Computed values

compound	space group	case	theory	result
yttrium oxytelluride	I4/mmm	-	DFT (PBE)	density 5.776 g/cm³; mean distance to the nearest neighbour 2.489 Å; lattice constant a 3.938 Å; lattice constant c 12.51 Å; mean distance from the Y site to its 4 nearest neighbours 2.248 Å
Hf2 S1 Se3	-	2D form, +0.8% uniaxial strain along the shortest lattice vector	DFT (PBEsol)	electron affinity 5.11 eV